Compound & Case & Theory & Remark & Result \\
\hline
low quartz (SiO2) & F interstitial, charge state -1, C1 symmetry & RPBE at r2SCAN's lattice & - & F–Si bond length at the defect 1.725 Å \\
clean 2×1-reconstructed Si(001) surface & band of the symmetric Si-H stretch of SiH2 bonded to two Ge (one mode per cell) at the reacting site after the step SiH2(g) → SiH2* (at neighbouring atoms of two dimers in one row (bare Ge and bare Ge)), lateral cell size 2.4 nm² & r2SCAN+rVV10 & the product may have lower forms & harmonic vibrational wavenumber ν̃ 2154 cm-1; anharmonic frequency (Morse estimate) 2074 cm-1; harmonic frequency with H replaced by D 1541 cm-1 \\
ZnF2(110) & reaction Zn* + 2 F* + 2 pyridine(g) → Zn vacancy + ZnF2(py)2(g) (py = pyridine) at a top Zn atom (originally bonded to 5 F), 1.65 nm² cell & rev-vdW-DF2//r2SCAN+rVV10 & not checked against measurements & ΔE_overall per atom removed 1.22 eV \\
C2H2 adsorbed on Rh(111) precovered with 4.0 I per nm² & 1.01 nm² cell & rev-vdW-DF2 & this method missed its lab check on clean surfaces & energy of adsorption (negative = exothermic) -2.24 eV; change in adsorption energy relative to the clean surface (positive = weaker binding) 0.62 eV \\
bare Ge(100), with buckled dimers (p(2×2)) & Cl atom (bonded to Ge of the surface) of reacted HCl (split into Cl (on Ge) and H (on Ge)), coverage 0.78 per nm² & r2SCAN ΔSCF on r2SCAN+rVV10 geometries & other products may be lower & BE(Cl 2p3/2) relative to E_vac of the surface prior to adsorption (single-line experimental calibration) 203.09 eV \\
SiCl2F2 adsorbed on Ni-terminated δ-Ni2Si(100) (axes b < a < c) & - & rev-vdW-DF2 & - & ΔZPVE on adsorption 0.02 eV; total net Bader charge summed over the adsorbate atoms 0.00 e; adsorbate-induced work function change, one adsorbate per 1.05 nm² -0.58 eV; maximum harmonic vibrational wavenumber of the adsorbate 959 cm-1 \\
amorphous In-Ga-Zn-O (In:Ga:Zn = 2:1:1) & Zn atom (bonded to 4 O; 2.35 Å from the defect) at interstitial H (charge -1; as H on metal; nearest metals In at 1.7 Å, Zn at 2.3 Å, Ga at 3.0 Å, In at 3.4 Å and In at 3.4 Å) & HSE06 on r2SCAN geometries & such values missed their lab check; a learned potential made the glass; usually not the lowest form at this charge & nuclear quadrupole coupling constant C_Q of ⁶⁷Zn -22.2 MHz \\
amorphous Si3N4 with 4.3 NH2 and 4.3 NH per nm² & full inhibitor layer of butanal (bound by butanal → C4H8O*, opening a bond of the surface), 1.16 nm² cell, 0.9 molecules per nm² & r2SCAN+rVV10 & one more molecule would fit; one patch of a glass that a learned potential made; the slab has a lower form; this layer may not form & mean surface-adsorbate C-N bond length 1.43 Å; mean surface-adsorbate O-Si bond length 1.67 Å; Bader charge of the largest adsorbed moiety of a molecule, averaged over the molecules -0.48 e; Δμz of the cell relative to the uninhibited surface, with z along the outward normal and positive meaning positive end outward -0.11 e Å \\